Simulation summary

## α-cristobalite SiO2(101) with a single-silanol surface concentration of 4.9 × 10¹⁴ cm⁻², reaction Zn-O-H* + LaCp3 → Zn-O-La(C5H5)2* + CpH (next cycle's ligand exchange; following O-H* + ZnMe2 → O-ZnMe* + CH4 and then O-ZnMe* + H2O → O-Zn(OH)* + CH4; the grafted Zn is bonded to one O and one OH of the surface), 1.63 nm² cell
rev-vdW-DF2//r²SCAN+rVV10 results
remark: not checked against measurements; includes a rearrangement of the surface; other bonds change too
adsorption energy before reaction (negative if bound): -1.40 eV